Computed values

| Formula | Symmetry | System | Functional | Remark | Result |
|---|---|---|---|---|---|
| Sr2Pd3AgBi4 | P-4m2, No. 115 | neutral vacancy on the palladium sublattice (V_{Pd}) (5-fold site), 30-atom cell, from the pure elements | vdW-DF-cx | doubtful: it includes the strain energy of another functional's geometry | defect formation energy 0.35 eV |
| AuAlS2 | P2/c, No. 13 | neutral vacancy on the aluminum sublattice (V_{Al}), 32-atom cell | hybrid DFT (HSE06) | doubtful: the moment doesn't fit the electron count, so bands are partly filled on this k-mesh | calculated max. energy gap near E_F 1.262 eV; calculated ε(lowest unoccupied) − ε(highest occupied) 0.000 eV; net spin magnetisation per cell 2 μB; maximum spin magnetic moment on a single atom 0.359 μB |
| CsRbI2Cl12 | R-3m, No. 166 | - | AM05 | - | average volume per atom 32.8 Å^3/atom |
| MoP2 | Cmc21 | Al substituting for Mo, 1 in 12 | SOGGA | - | DOS within ~0.4 eV of E_F 0.217 states/eV per atom |
| Fr3As | P6_3/mmc, No. 194 | (0001) surface, 11.3 Å film | r²SCAN+D3(BJ)+SOC | doubtful: it includes the strain energy of another functional's geometry | surface energy 0.21 J m⁻² |
| MgY2Se3 | - | film with its surfaces parallel to the (001) planes, about 9 Å thick (on the ordered crystal's own axes) | PBEsol+SOC | - | DOS within ~0.2 eV of E_F 0.538 states/eV per atom |
| Pt3In2 | P6_3/mmc, No. 194 | yttrium-on-platinum substitution (Y_{Pt}), 1 in 24 | vdW-DF2 | - | DOS within ~0.4 eV of E_F 0.282 states/eV per atom |
| Ag15In4Sn | P4/mmm, No. 123 | - | DFT-PBEsol | - | DOS within ~0.4 eV of E_F 0.298 states/eV per atom |
| NbW3Mo | Fmm2 | - | r²SCAN+SOC | - | DOS within ~0.2 eV of E_F 0.404 states/eV per atom |
| Mg2PdO4 | Imma | neutral Mg vacancy (4-fold site), 56-atom cell | DFT-PBEsol | doubtful: the moment doesn't fit the electron count, so bands are partly filled on this k-mesh | net spin magnetisation per cell 1.629 μB; maximum spin magnetic moment on a single atom 0.335 μB |
| Mg2Sn2GeO8 | C2/m, No. 12 | antimony-on-tin substitution (Sb_{Sn}), 1 in 4 | AM05 | doubtful: it includes the strain energy of another functional's geometry | ΔE_sub 1.78 eV |
| BaInBi4 | F-43m, No. 216 | antimony-on-bismuth substitution (Sb_{Bi}), 6.25% Sb | DFT-PBEsol | - | reflectance at 589 nm 70.82 %; real refractive index (589 nm) 2.027; 589 nm extinction coefficient 4.316; real refractive index (193 nm) 0.551; 193 nm extinction coefficient 1.894 |
| Y2Cu2Ga | C2/c, No. 15 | (010) surface, 10.8 Å film | DFT (LDA) | - | work function φ 2.99 eV |
| CdZn6O7 | Imm2 | neutral O vacancy (site 4 of 4), 28-atom cell, from the pure elements | DFT-PBEsol | - | defect formation energy 2.67 eV |
| Sc3In2Te6 | C2/m, No. 12 | (010) surface, 12.3 Å film | PET-OMat-S (machine-learned potential) | - | surface energy 0.51 J m⁻² |
| LaInZnSe3 | P2_1/m, No. 11 | - | MACE-MPA-0 (machine-learned potential) | - | shear modulus (VRH average) 14.52 GPa; Hill Young's modulus E_H 35.75 GPa; Γ-point frequency of the computational cell's topmost phonon branch 197.1 cm⁻¹; isotropic Poisson ratio (VRH) 0.231; longitudinal sound speed in the polycrystalline material 2.902 km/s; aggregate shear-wave velocity V_S 1.717 km/s |